{"compound": "α-cristobalite SiO2(101) with 4.9 single silanols per nm²", "system": "band of the bend of OH bonded to Si (the lower in wavenumber of 2 such; 2 modes per cell) at the reacting site after the step Hf-O-H* + HfCl4 → Hf-O-HfCl3* + HCl (earlier: HfCl4 binds at O-H and loses Cl as HCl, then H2O replaces the grafted group's Cl with OH, releasing HCl (three times)), 1.6 nm² cell", "method": "r2SCAN+rVV10", "remark": "the product may have lower forms; less sure, as it couples to atoms that were held", "share of the named motion in the band [%]": 78}
{"compound": "Si(100)-(2×1), with one H on each dimer atom", "system": "band of the twist of CH2 bonded to two C (mixed with the twist of CH2 bonded to C and Si; one mode per cell) at the reacting site after the step Si-H* + Si(nPr)Cl3 → Si-Si(nPr)Cl2* + HCl, 1.2 nm² cell", "method": "r2SCAN+rVV10", "remark": "the product may have lower forms", "share of the named motion in the band [%]": 64}